DFT results

We ran harmonic transition-state theory on rev-vdW-DF2 on CH3C(C)CHC(C)C(a) → CH3C(C)CHCC(a) + C(a) on the ruthenium (0001) surface (remark: this method missed its lab check on barriers) and found that its log10 of the forward rate constant in s⁻¹ (200 °C) is 4.0, its log10 of the forward rate constant in s⁻¹ (300 °C) is 5.7, its log10 of the forward rate constant in s⁻¹ (400 °C) is 6.9 and its log10 of the backward rate constant in s⁻¹ (300 °C, per site at unit coverages) is 2.8.